DFT results

[r2SCAN+rVV10] SmK₂P₂S₇ (C2): shear modulus μ = 7.1 GPa, tensile modulus = 18.9 GPa, lateral contraction ratio ν = 0.33, D_calc = 2.73 g cm⁻³, K = 15.2 GPa, elastic anisotropy index Aᵁ = 15
[DFT-r2SCAN] MgRh4Ga3 (R-3m): shear modulus μ = 94.4 GPa, tensile modulus = 243 GPa, lateral contraction ratio ν = 0.29, D_calc = 9.79 g cm⁻³, K = 192 GPa, elastic anisotropy index Aᵁ = 0.01
[DFT-r2SCAN] Ba2MgAu3Zn4 (P-4m2): shear modulus μ = 16.1 GPa, tensile modulus = 44.1 GPa, lateral contraction ratio ν = 0.37, D_calc = 8.30 g cm⁻³, K = 55.6 GPa, elastic anisotropy index Aᵁ = 0.57
[DFT-r2SCAN] ZnK₂Si (Cmcm): shear modulus μ = 9.9 GPa, tensile modulus = 25.4 GPa, lateral contraction ratio ν = 0.28, D_calc = 2.34 g cm⁻³, K = 19.1 GPa, elastic anisotropy index Aᵁ = 2.1
[r2SCAN+rVV10] ZnBa₂Si₂S₇ (C2/c): shear modulus μ = 20.4 GPa, tensile modulus = 53.1 GPa, lateral contraction ratio ν = 0.30, D_calc = 3.42 g cm⁻³, K = 43.7 GPa, elastic anisotropy index Aᵁ = 0.60
[DFT-r2SCAN] Al₃IrCo₂ (P4/mmm): shear modulus μ = 135 GPa, tensile modulus = 331 GPa, lateral contraction ratio ν = 0.23, D_calc = 8.94 g cm⁻³, K = 205 GPa, elastic anisotropy index Aᵁ = 0.10
[r2SCAN+rVV10] AgLa₅Te₄ (Immm): shear modulus μ = 25.4 GPa, tensile modulus = 66.5 GPa, lateral contraction ratio ν = 0.31, D_calc = 6.56 g cm⁻³, K = 57.7 GPa, elastic anisotropy index Aᵁ = 3.3
[r2SCAN+rVV10] C₁₆H₁₇N (P2₁): shear modulus μ = 4.3 GPa, tensile modulus = 11.3 GPa, lateral contraction ratio ν = 0.31, D_calc = 1.20 g cm⁻³, K = 9.8 GPa, elastic anisotropy index Aᵁ = 2.3
[DFT-r2SCAN] Y2MgAu3Al4 (P-4m2): shear modulus μ = 38.4 GPa, tensile modulus = 102 GPa, lateral contraction ratio ν = 0.33, D_calc = 7.56 g cm⁻³, K = 98.2 GPa, elastic anisotropy index Aᵁ = 0.43
[DFT-r2SCAN] LaRu2Si2N (I4/mmm): shear modulus μ = 68.3 GPa, tensile modulus = 182 GPa, lateral contraction ratio ν = 0.33, D_calc = 7.10 g cm⁻³, K = 182 GPa, elastic anisotropy index Aᵁ = 0.15
[DFT-r2SCAN] ZrMg₂ (I4/mmm): shear modulus μ = 40.3 GPa, tensile modulus = 97.9 GPa, lateral contraction ratio ν = 0.22, D_calc = 3.48 g cm⁻³, K = 57.0 GPa, elastic anisotropy index Aᵁ = 1.4
[DFT-r2SCAN] Sn₂IrCoTa₂ (Pm): shear modulus μ = 86.5 GPa, tensile modulus = 225 GPa, lateral contraction ratio ν = 0.30, D_calc = 12.7 g cm⁻³, K = 187 GPa, elastic anisotropy index Aᵁ = 0.01
[r2SCAN+rVV10] Ag₃AsSe₄ (P-43m): shear modulus μ = 9.4 GPa, tensile modulus = 26.5 GPa, lateral contraction ratio ν = 0.42, D_calc = 5.77 g cm⁻³, K = 54.6 GPa, elastic anisotropy index Aᵁ = 1.6
[DFT-r2SCAN] AlAu₂Mg (P6₃/mmc): shear modulus μ = 49.0 GPa, tensile modulus = 128 GPa, lateral contraction ratio ν = 0.31, D_calc = 10.4 g cm⁻³, K = 112 GPa, elastic anisotropy index Aᵁ = 0.08
[DFT-r2SCAN] EuBS₃O₁₂ (C2/c): shear modulus μ = 30.9 GPa, tensile modulus = 77.0 GPa, lateral contraction ratio ν = 0.24, D_calc = 3.43 g cm⁻³, K = 48.5 GPa, elastic anisotropy index Aᵁ = 0.39
[DFT-r2SCAN] Al₂CoMn₂B₂ (Cmmm): shear modulus μ = 137 GPa, tensile modulus = 313 GPa, lateral contraction ratio ν = 0.14, D_calc = 5.72 g cm⁻³, K = 145 GPa, elastic anisotropy index Aᵁ = 0.27